We ran HSE on Sc₄IrCu₃ (space group #139) (I4/mmm-type order, 42% pairs of dissimilar atoms) (remark: doubtful: it includes the strain energy of another functional's geometry) and found that its heat of formation is -0.5 eV atom⁻¹. We ran GGA-PBEsol on ordered Sn₀.₅Ge₀.₅O₂ (space group #14) and found that its heat of formation is -1.8 eV atom⁻¹. We ran GGA-PBEsol on Sc₅Ga₂C₃ (space group #166) and found that its heat of formation is -0.5 eV atom⁻¹. When ordered Sn₀.₅Si₀.₂₅Ge₀.₂₅O₂ (space group #51) is calculated with GGA-PBEsol, the heat of formation is -1.9 eV atom⁻¹. We ran RPA@r2SCAN on carbon dioxide phase I and found that its heat of formation is -1.4 eV atom⁻¹. We ran HSE on Pb3ZnS4 (space group Pmn21) and found that its heat of formation is -0.5 eV atom⁻¹. When Sr3B2O6 (space group R-3c) is calculated with LDA (remark: doubtful: it includes the strain energy of another functional's geometry), the heat of formation is -3.2 eV atom⁻¹. We ran PET-OMat-S (machine-learned potential) on PtVGeSi (space group P4mm) and found that its heat of formation is -0.3 eV atom⁻¹. We ran SevenNet-0 (machine-learned potential) on ordered Cd₀.₅Zn₀.₅Se (space group #156) and found that its heat of formation is -0.7 eV atom⁻¹. When Cr₂NiCu (space group #123) is calculated with r²SCAN, the heat of formation is 0.2 eV atom⁻¹. When Hg₂Zn₅Se₇ (space group #119) is calculated with vdW-DF-cx, the heat of formation is -0.5 eV atom⁻¹. We ran LDA on Sn₃Ge₃Se₅Te (space group #156) (remark: doubtful: it includes the strain energy of another functional's geometry) and found that its heat of formation is -0.3 eV atom⁻¹. We ran GGA-PBEsol on Co₆Rh (space group #12) and found that its heat of formation is 0.1 eV atom⁻¹. We ran r2SCAN+rVV10 on CoNi₅Si₃ (space group #38) and found that its heat of formation is -0.5 eV atom⁻¹. When Zr₂WTi₂C₅ (space group #166) is calculated with r²SCAN, the heat of formation is -0.8 eV atom⁻¹. We ran GGA-PBEsol on ordered Mg₀.₂₅Hg₀.₂₅Zn₀.₅Te₀.₅Se₀.₅ (space group #1) and found that its heat of formation is -0.5 eV atom⁻¹. When Mn2B2Sn (space group Cmmm) is calculated with r²SCAN (remark: doubtful: it includes the strain energy of another functional's geometry), the heat of formation is 0.1 eV atom⁻¹. We ran AM05 on AgAl₂Se₄ (space group #111) and found that its heat of formation is -0.5 eV atom⁻¹. When Cu2B2SSe3 (space group Pc) is calculated with HSE, the heat of formation is -0.3 eV atom⁻¹. When LuCuAl₄Ge₂ (space group #166) is calculated with GGA-PBEsol, the heat of formation is -0.3 eV atom⁻¹. We ran r²SCAN on IrMn₂Al₃ (space group #123) (remark: doubtful: it relaxed to a cell whose proportions differ from the given one's by over 8%) and found that its heat of formation is -0.5 eV atom⁻¹. When Cr₃Ge (space group #194) is calculated with MACE-MPA-0 (machine-learned potential), the heat of formation is 0.1 eV atom⁻¹. We ran r2SCAN+rVV10 on TiSnTe₄ (space group #36) and found that its heat of formation is -0.5 eV atom⁻¹. When LaFeCuAl₅ (space group #44) is calculated with GGA-PBEsol, the heat of formation is -0.4 eV atom⁻¹.